DFT results

formula & symmetry & system & theory & remark & result \\
\hline
TiSi2 & Cmcm, No. 63 & isolated 2.25 nm thick (010) slab, 16 atomic planes, Si termination top and bottom, bulk-truncated d12(Si–Ti) = 1.99 Å, 300 K, I ∥ [001] & RPBE on rescaled r2SCAN geometries & not checked against measurements & width-normalised ballistic conductance for a chemical potential shift of -0.2 eV 14.2 G₀/nm; width-normalised ballistic conductance for a chemical potential shift of -0.1 eV 13.7 G₀/nm; width-normalised ballistic conductance for a chemical potential shift of +0.1 eV 13.1 G₀/nm; width-normalised ballistic conductance for a chemical potential shift of +0.2 eV 12.8 G₀/nm \\
CuAl2 & I4/mcm, No. 140 & isolated 3.11 nm thick (110) slab, [001] transport at 300 K, 29-atomic-layer slab with two Al-terminated surfaces, each cleaved 1.35 Å above the underlying Al layer, top side carrying an ordered O adlayer of 4.9 × 10¹⁴ atoms/cm² & r²SCAN & not checked against measurements & ballistic-limit G/W 25.6 G₀/nm; conductance per unit cross-section in the ballistic limit 0.638 ×10¹⁵ S/m²; specific ballistic conductance (G/A) divided by its bulk value 0.572; σ/σ_bulk in the constant relaxation time approximation with τ = τ_bulk 0.419; ballistic conductance relative to the clean film along the same crystal direction 0.725 \\
Re & P6_3/mmc, No. 194 & isolated 0.89 nm thick (0001) slab, at 300 K, for charge transport in the [1-100] direction in a slab of 4 atomic planes & r²SCAN & not checked against measurements & width-normalised ballistic conductance for a chemical potential shift of -0.2 eV 15.9 G₀/nm; width-normalised ballistic conductance for a chemical potential shift of -0.1 eV 15.3 G₀/nm; width-normalised ballistic conductance for a chemical potential shift of +0.1 eV 12.2 G₀/nm; width-normalised ballistic conductance for a chemical potential shift of +0.2 eV 12.1 G₀/nm \\
PdSi & Pnma & free-standing 1.12 nm thick (100) film, 16 atomic layers, both faces Si-terminated and cut 0.97 Å above the next Pd layer, 300 K, current along [010] & RPBE on rescaled r2SCAN geometries & not checked against measurements & width-normalised ballistic conductance for a chemical potential shift of -0.2 eV 6.67 G₀/nm; width-normalised ballistic conductance for a chemical potential shift of -0.1 eV 6.45 G₀/nm; width-normalised ballistic conductance for a chemical potential shift of +0.1 eV 5.31 G₀/nm; width-normalised ballistic conductance for a chemical potential shift of +0.2 eV 5.00 G₀/nm \\